When CuMnRhSe4 (Imma) is calculated with r²SCAN, the 4p orbital population per Se atom (occupied states) is 4.5 and the centroid of the occupied Se 4p PDOS (EF = 0) is -3.57 eV.
When orthorhombic ZrTi3N4 (Cmmm) is calculated with r²SCAN, the real part of the dielectric function at 633 nm is -9.6 and the ε″(633 nm) is 2.5.
We ran r²SCAN+U on K4ScNp3O12 (C2/m) and found that its calculated band gap including spin-orbit coupling is 1.18 eV.
When tetragonal Cu4Te5O12Cl4 (P4/n) is calculated with r²SCAN+U, the calculated band-gap energy is 2.03 eV.